Calculated properties

crystal; symmetry; method; result
monoclinic SrSeO₃; P2₁/c; r2SCAN+rVV10; "DOS effective mass md* of the conduction band 4.8 m₀; conduction-band effective DOS at 300 K 2.6e+20 cm⁻³; splitting between the lowest and second-lowest conduction bands 0.00 eV; effective hole mass 5.0 m₀; hole DOS effective mass 8.6 m₀; NV (300 K) 6.3e+20 cm⁻³"
orthorhombic CaBa₃S₄; Cmmm; r2SCAN+rVV10 shifted to the HSE06 gap; "photon energy hν at the 1 per micron onset of direct absorption 3.16 eV; calculated absorption threshold measured from the band-gap energy 0.13 eV; photon energy hν at the 10 per micron onset of direct absorption 3.66 eV; absorption coefficient at 589 nm from direct transitions 0.00 per μm; ideal solar cell efficiency for a 0.5 μm thick absorber with direct absorption only 3.1 %"
Chevrel-phase Mo₆MnSe₈; -; r²SCAN; "shortest Mn–Se bond length 2.49 angstrom; shortest Mo–Se bond length 2.54 angstrom"
monoclinic PaMg₅N₅; C2/m; r²SCAN; "shortest Mg–N bond length 2.08 angstrom; shortest Pa–N bond length 2.22 angstrom"